| crystal | case | theory | harmonic mode frequency ω (64-site supercell, Brillouin zone sampled at one point) [cm-1] |
|---|---|---|---|
| diamond cubic elemental silicon | carbon interstitial next to substitutional tellurium (C<sub>i</sub>–Te<sub>Si</sub>), charge +2, C1 symmetry, local vibrational mode: the 2nd highest of 5 | RPBE at r²SCAN's lattice | 712 |